Q: What does NEVPT2 give for ZnCu$_{2}$SiTe$_{4}$ in I$\bar{4}$2m, No. 121?
A: The position of the ⁴A_2(⁴F) → ⁴T_1(⁴F) band of Co²⁺ is 0.813 eV and the Co²⁺ ⁴T_1(P) band position is 2.33 eV.

Task: estimate the NEVPT2 result for stannite InZn$_{2}$CuS$_{4}$ in I$\bar{4}$2m, No. 121.
Answer: position of the ⁴A_2(⁴F) → ⁴T_1(⁴F) band of Co²⁺ 0.863 eV and Co²⁺ ⁴T_1(P) band position 2.37 eV